We ran RPBE//rev-vdW-DF2 on the reaction Ru(C6H6)* + O* → Ru* + cyclo[CH(O)CHCHCHCHCH]* on Ru(10-11) (remark: the saddle is only one stage's, and another may be higher; DFT didn't follow the whole path) and found that its E_act vs. separately adsorbed reactants is 2.07 eV.
When the reaction H2O* + O* → 2 OH* on Al-terminated θ-CuAl2(001) is calculated with rev-vdW-DF2 (remark: this method missed its lab check), the E_act vs. separately adsorbed reactants is 0.02 eV.
When the reaction H2O* + Cl* → HCl* + OH* on Rh(111) precovered with 6.0 Cl per nm² (1.01 nm² cell) is calculated with RPBE//rev-vdW-DF2 (remark: the barrier may be too high, as the path starts above the reactants' lowest state; the top lies below the separated reactants or products), the E_act vs. separately adsorbed reactants is 1.21 eV and the transition-state energy relative to the separately adsorbed products is -0.05 eV.
When the reaction Me-amd* + HCOOH* → HMe-amd* + HCOO* on Ir(111) (HMe-amd: N,N'-dimethylacetamidine, Me-amd: N,N'-dimethylacetamidinate) is calculated with r2SCAN+rVV10//rev-vdW-DF2 (remark: the same calculation in rev-vdW-DF2 missed its lab check), the E_act vs. separately adsorbed reactants is 0.40 eV.
When the elementary step N2H4* + O* → NH2NH* + OH* on Mo(110) is calculated with RPBE//rev-vdW-DF2 (remark: the barrier may be too low, as DFT didn't follow the whole path), the E_act vs. separately adsorbed reactants is 0.72 eV.